Simulation summary

We ran LDA on Y3PdLi2 in P4/mmm and found that its N(E) within ~0.4 eV of EF is 1.029 states/eV per atom. We ran PBEsol on NbFeIr6 in P-6m2 (remark: not the ground state) and found that its N(E) within ~0.4 eV of EF is 0.769 states/eV per atom, its DOS spin polarization near EF is 24.95 %, its G_VRH is 170.6 GPa, its VRH-averaged elastic modulus E is 435.8 GPa, its largest normal-mode wavenumber at the simulation cell's Brillouin-zone center is 228.5 cm⁻¹ and its highest spin moment of any atom is 2.529 μ_B.